{"compound": "BiHfMg(100) slab", "space_group": "P4/nmm", "system": "6.5 Å thick layer", "method": "HISS+SOC", "calculated Eg [eV]": 0.00}
{"compound": "Ta2Cr", "space_group": "I4/mmm", "system": "(001) surface, 19.3 Å film", "method": "HISS", "calculated Eg [eV]": 0.00}